Within PBEsol, the (11-20) face of rhombohedral In5N2As3 (R3m) (4.0 Å thick film) is found to have an ionization potential of 5.3 eV.
Within PET-OMat-S (machine-learned potential), the (100) surface of Ir2NiSi6 (Immm) (3.9 Å film) is found to have a surface energy of 1.3 J/m².
Within PBE, a cadmium-for-copper substitution in tetragonal NiCuAl2 (P4/mmm) (1/8 substitution) is found to have a density of states within about 0.4 eV of the Fermi level of 0.228 states/eV per atom.
Within PBE, Ge substituting for Ga in chalcopyrite CuGaSe2 (I-42d) (1 in 8) is found to have a substitution energy of 1.4 eV.
Within PBE+D3(BJ), a sheet of NbSSe (P63mc) (1 layer) is found to have a mean distance to the nearest neighbour of 2.512 Å, a height between the outermost atoms of 3.243 Å and a lattice constant a of 3.374 Å.
Within PBEsol, the (11-20) surface of InGa4P3As2 (R3m) (6.0 Å film) is found to have a calculated smallest direct gap of 0.561 eV.
A niobium-for-molybdenum substitution in tetragonal ordered W0.5Mo0.5O3 (P4mm) (1/4 substitution) was studied in PBE, where its substitution energy equals -0.9 eV.
Within PBE, the (010) face of orthorhombic ordered W0.8Mo0.2 (Fmmm) (4.5 Å thick film) is found to have a density of states within about 0.2 eV of the Fermi level of 1.063 states/eV per atom.
Measurements on the (001) surface of Nb (Im-3m) find a work function of 4.02 eV (bcc, single crystal, (001) face). The (001) face of cubic niobium metal (Im-3m) (14.7 Å thick film) was studied in MS2, where its work function equals 3.7 eV.
Within LDA, a germanium-for-phosphorus substitution in hexagonal Ca2Sc2CP2 (P-6m2) (x_Ge = 25%) is found to have a density of states within about 0.4 eV of the Fermi level of 0.297 states/eV per atom.
Experiment gives AgBr (Fm-3m) an electron affinity of 3.5 eV (approximate value). Within HSE06@PBE, the (001) face of rock-salt silver(I) bromide (8.8 Å thick film) is found to have an electron affinity of 4.2 eV.
Within PBEsol, the neutral hydrogen interstitial in triclinic SnGeSi10 (P1) (24-atom cell, chemical potentials of the pure elements) (remark: doubtful: it includes the strain energy of another functional's geometry) is found to have a formation energy of 1.0 eV.
Within PET-OMat-S+D3(BJ) (machine-learned potential), a neutral gallium vacancy defect (site 1 of 3) in trigonal ordered Ga0.5Al0.5As (P3m1) (36-atom cell, chemical potentials of the pure elements) is found to have a formation energy of 3.2 eV.
monoclinic Bi4PO4Cl (C2/m) was studied in PBE, where its shortest distance between two atoms equals 2.206 Å.
Ti substituting for Hf in HfZrCN (P3m1) (1 in 9) was studied in PBEsol, where its density of states within about 0.4 eV of the Fermi level equals 0.324 states/eV per atom.
The neutral fluorine interstitial in tetragonal Ca3Cu2O4Cl2 (I4/mmm) (44-atom supercell) was studied in PBE, where its density of states within about 0.4 eV of the Fermi level equals 0.161 states/eV per atom.